compound & symmetry & case & method & result \\
\hline
MoRu6 & C2/m & - & GGA-PBEsol & electronic density of states near the Fermi level (within about 0.2 eV) 1.059 states/eV per atom \\
BaSr2RhO5 & Immm & (010) surface plane, film thickness 11.9 Å & r²SCAN & nearest-neighbor distance averaged over all atoms 2.160 Å; slab thickness d between the centres of the outermost atoms 11.31 Å; minimum nearest-neighbour distance 1.921 Å \\